- bond cleavage in gaseous SiH(OSiH₃)⁻ yielding Si(OSiH₃)⁻ and a neutral H atom: ωB97M-V//ωB97X-D3(BJ) (remark: not checked against measurements) ΔE_diss(0 K) 3.12 eV
- gas-phase dissociation Si(nBu)Cl3⁺ → SiCl3⁺ + nBu: ωB97M-V//ωB97X-D3(BJ) (remark: not checked against measurements) ΔE_diss(0 K) 1.81 eV
- bond cleavage in gaseous PO₂Br⁻ yielding POBr⁻ and a neutral O atom: ωB97M-V//ωB97X-D3(BJ) (remark: not checked against measurements) ΔE_diss(0 K) 5.59 eV
- the gas-phase dissociation InF2(NH2)⁺ → InF2⁺ + NH2: ωB97M-V//ωB97X-D3(BJ) (remark: not checked against measurements) ΔE_diss(0 K) 2.09 eV
- gas-phase dissociation EtCp⁻ → C7H8 (SMILES CCC1=CC=C[C]1) + H⁻, parent molecule: ethylcyclopentadienyl radical: ωB97M-V//ωB97X-D3(BJ) (remark: not checked against measurements) ΔE_diss(0 K) 5.81 eV
- gas-phase dissociation GeH3(OMe)⁺ → GeH2(OMe) + H⁺: ωB97M-V//ωB97X-D3(BJ) (remark: not checked against measurements) ΔE_diss(0 K) 7.41 eV
- gas-phase dissociation AlCl2(NEt2)⁺ → AlCl2 + NEt2⁺ (rearranged): ωB97M-V//ωB97X-D3(BJ) (remark: not checked against measurements) ΔE_diss(0 K) 1.03 eV
- the gas-phase dissociation C5Me5H⁺ → C10H15⁺ (SMILES [CH2]C1=C(C)C(C)C(C)=C1C) + H, parent molecule: pentamethylcyclopentadiene: ωB97M-V//ωB97X-D3(BJ) (remark: not checked against measurements) ΔE_diss(0 K) 3.26 eV
- gas-phase dissociation NiF(acac)⁻ → Ni(acac) + F⁻, acac: acetylacetonato: ωB97M-V//ωB97X-D3(BJ) (remark: not checked against measurements) ΔE_diss(0 K) 2.69 eV
- the gas-phase dissociation Ga(SiH3)⁺ → Ga + SiH3⁺: ωB97M-V//ωB97X-D3(BJ) (remark: not checked against measurements) ΔE_diss(0 K) 2.84 eV
- gas-phase reaction RuCl₂(CO)₃⁻ → RuCl₂(CO)₂⁻ + CO: ωB97M-V//ωB97X-D3(BJ) (remark: not checked against measurements) ΔE_diss(0 K) 0.75 eV
- I atom loss from the rearranged gas-phase GeH₂I₂⁺ ion to give GeH₂I⁺: ωB97M-V//ωB97X-D3(BJ) (remark: not checked against measurements) ΔE_diss(0 K) 1.12 eV
- gas-phase dissociation HfCl(NMe2)2⁺ → HfCl(NMe2)⁺ + NMe2: ωB97M-V//ωB97X-D3(BJ) (remark: not checked against measurements) ΔE_diss(0 K) 4.47 eV
- bond cleavage in gaseous TaO(NH₂)⁻ yielding Ta(NH₂)⁻ and a neutral O atom: ωB97M-V//ωB97X-D3(BJ) (remark: not checked against measurements) ΔE_diss(0 K) 8.70 eV
- gas-phase dissociation MoO2Cl(OiPr)⁻ → MoOCl(OiPr) + O⁻: ωB97M-V//ωB97X-D3(BJ) (remark: not checked against measurements) ΔE_diss(0 K) 6.61 eV
- the gas-phase dissociation Ni(EtCp)H⁻ → Ni(EtCp) + H⁻: ωB97M-V//ωB97X-D3(BJ) (remark: not checked against measurements; the double hybrid and the other functionals disagree) ΔE_diss(0 K) 3.31 eV